Simulation summary

Compound & System & Method & Remark & Result \\
\hline
F-terminated m-HfO$_{2}$(-111) (18.3 F nm⁻²) & surface F atom (bonded to Hf, and to Al of the adsorbate; 0.1 Å above the adsorbate-free surface's top heavy atom; one of 2 alike) beside reacted AlMe3 (split into CH3Al (on F) and C2H6 (with no bond to the surface)), areal coverage of 0.76 per square nanometer & r²SCAN ΔSCF on r²SCAN+rVV10 geometries & its lab check passed, but had no case like this; the surface is metastable, as it has a lower form; other products may be lower & binding energy E$_{b}$ of the fluorine 1s level with respect to the vacuum level of the surface without adsorbates (calibrated to one measured line) 693.94 eV \\
Ru(0001) slab with an ordered (2×2) overlayer of O adatoms in threefold hcp positions (¼ monolayer) & F atom (bonded to H, and to Ru of the surface; donating an H bond to O) of intact adsorbed HF, areal coverage of 0.99 per square nanometer & r²SCAN ΔSCF on r²SCAN+rVV10 geometries & its lab check passed, but had no case like this & binding energy E$_{b}$ of the fluorine 1s level with respect to the Fermi energy after calibration to one experimental line 686.45 eV \\